PbCd$_{2}$ZnSe$_{4}$ in Pm, (001) in-plane biaxial strain of +2.4% by DFT-PBEsol => lowest optical phonon frequency at Γ (imaginary shown as negative) 20.04 1/cm
Hg$_{2}$Zn$_{2}$TeS$_{3}$ in Cm by DFT-PBEsol => lowest optical phonon frequency at Γ (imaginary shown as negative) 20.67 1/cm
K2Li2SnSe4 in C2/m by HSE12 => lowest optical phonon frequency at Γ (imaginary shown as negative) 66.60 1/cm
Sc$_{4}$CSe$_{3}$ in Cmmm by MACE-MPA-0 (machine-learned potential) => lowest optical phonon frequency at Γ (imaginary shown as negative) 105.1 1/cm
TiNi2 in Fd-3m, -0.8% uniaxial strain along [001] by hybrid DFT (HSE06) => lowest optical phonon frequency at Γ (imaginary shown as negative) -79.60 1/cm
Ba2CoAgC in P4/mmm, at 3 GPa by vdW-DF2 => lowest optical phonon frequency at Γ (imaginary shown as negative) 40.09 1/cm
In$_{2}$Al$_{4}$P$_{3}$Sb$_{3}$ in P3m1 by DFT-PBEsol => lowest optical phonon frequency at Γ (imaginary shown as negative) 32.30 1/cm
Ba2CuO3 in Immm, -1.5% biaxial strain in the (001) plane by MACE-MPA-0 (machine-learned potential) => lowest optical phonon frequency at Γ (imaginary shown as negative) 87.26 1/cm
HfZr$_{2}$ in P6/mmm, (0001) biaxial strain, ε$_{∥}$ = -1.5%, ε$_{⊥}$ = 0 by DFT-PBEsol => lowest optical phonon frequency at Γ (imaginary shown as negative) 83.50 1/cm
LiY$_{2}$Ag in P4/mmm by hybrid DFT (HSE06) => lowest optical phonon frequency at Γ (imaginary shown as negative) 88.62 1/cm
MoP2 in Cmc21, -1.5% uniaxial strain along [100] by DFT-PBEsol => lowest optical phonon frequency at Γ (imaginary shown as negative) 216.6 1/cm
K$_{2}$WOCl$_{5}$ in I4mm, fixed Rb$_{2}$WOCl$_{5}$ cell by MACE-MPA-0 (machine-learned potential) => lowest optical phonon frequency at Γ (imaginary shown as negative) -40.35 1/cm
PtCu$_{3}$ in Pm$\bar{3}$m, 3 GPa by EAM (force field) => lowest optical phonon frequency at Γ (imaginary shown as negative) 148.3 1/cm
CaSeO$_{4}$ in I$\bar{4}$ by MACE-MPA-0 (machine-learned potential) (remark: doubtful: it relaxed to a cell whose proportions differ from the given one's by over 8%) => lowest optical phonon frequency at Γ (imaginary shown as negative) 57.70 1/cm
RhAl$_{7}$ in P4/mmm by DFT-PBEsol => lowest optical phonon frequency at Γ (imaginary shown as negative) 78.65 1/cm, basal-plane resistivity due to electron-phonon scattering at 300 K 6.596 μΩ cm, 300 K lattice-scattering resistivity along c 12.00 μΩ cm, λ 0.398, electron mean free path (EMFP) at 300 K 12.10 nm
HfTi$_{2}$N$_{2}$ in Immm, 5 GPa by DFT-PBEsol => lowest optical phonon frequency at Γ (imaginary shown as negative) 162.2 1/cm
CaNiSi$_{2}$ in R$\bar{3}$m by HISS => lowest optical phonon frequency at Γ (imaginary shown as negative) 131.8 1/cm
TiSi$_{4}$C$_{5}$ in I$\bar{4}$, (001) in-plane biaxial strain of +1.2% by DFT (r2SCAN) => lowest optical phonon frequency at Γ (imaginary shown as negative) 297.1 1/cm, relative permittivity ε$_{r}$ (electronic contribution, averaged over directions) 8.853, orientationally averaged refractive index in the long-wavelength limit 2.975, refractive index difference n$_{e}$ − n$_{o}$ -0.021
Hf2NbRh6Zn3 in Immm by DFT-PBEsol => lowest optical phonon frequency at Γ (imaginary shown as negative) 76.73 1/cm
KPbSeI in R3m by DFT (r2SCAN) => lowest optical phonon frequency at Γ (imaginary shown as negative) 48.80 1/cm, average κ$_{L}$ at 300 K 1.139 W/(m K), in-plane (⊥ c) lattice thermal conductivity at 300 K 1.296 W/(m K), κ$_{L}$,c(300 K) 0.825 W/(m K), direction-averaged lattice contribution to the thermal conductivity at 300 K with every element isotopically pure 1.141 W/(m K)
BaBi$_{2}$O$_{4}$ in C2/m, 6 GPa by r2SCAN+D3(BJ) => lowest optical phonon frequency at Γ (imaginary shown as negative) 44.05 1/cm
CaO, (110) in-plane biaxial strain of -2% by PBEsol0 => lowest optical phonon frequency at Γ (imaginary shown as negative) 295.8 1/cm
AlFeO$_{3}$ in Amm2 by DFT-PBEsol (remark: not the ground state; doubtful) => lowest optical phonon frequency at Γ (imaginary shown as negative) 110.3 1/cm
NiAg$_{3}$ in Pm$\bar{3}$m by hybrid DFT (HSE06) => lowest optical phonon frequency at Γ (imaginary shown as negative) 110.3 1/cm